{"compound": "a-SiO2 (4.1 OH/nm²)", "system": "N atom (in a molecule with no bond to the surface; bonded to H and 2 C) of intact adsorbed imidazole, surface coverage 0.69 nm⁻²", "method": "HSE06 ΔSCF on r2SCAN+rVV10 geometries", "remark": "its lab check passed, but had no case like this; one small patch, and a learned potential made the glass; the surface is metastable, as it has a lower form", "core-level N 1s binding energy (from the vacuum level of the adsorbate-free surface, calibrated to one measured line) [eV]": 406.51}
{"compound": "low-density amorphous InGaZnO4 (4.75 g/cm³)", "system": "Zn atom (bonded to 4 O; 3.98 Å from the defect) at interstitial H (charge -1; as a hydroxyl; nearest metals Ga at 2.4 Å, Ga at 2.5 Å, Zn at 2.5 Å, Zn at 3.2 Å and In at 3.4 Å)", "method": "LAK on r2SCAN geometries", "remark": "such values missed their lab check; a learned potential made the glass; metals trap two of the electrons, and in HSE06 such forms are almost never as stable as charge +1; includes a lasting rearrangement of the glass", "quadrupole coupling C_Q of ⁶⁷Zn [MHz]": 21.7}
{"compound": "CH3CCH3* + O* -> CH3CCH2* + OH* on W (110)", "method": "RPBE//rev-vdW-DF2", "remark": "not checked against measurements", "reaction energy (each species adsorbed separately) [eV]": 0.12}
{"compound": "Si-terminated MnP-type RhSi(011) with one Si atom replaced by Cl at a depth of 2.6 Å", "system": "axis convention b < a < c", "method": "BEEF-vdW on rescaled rev-vdW-DF2 geometries", "remark": "the same calculation in rev-vdW-DF2 missed its lab check on pure metals", "substitution energy (Cl taken from gaseous HCl minus ½ H2, Si returned to solid Si) [eV]": 4.13, "segregation energy (from the like site 4.2 Å deep, negative if this site is favored) [eV]": 0.56}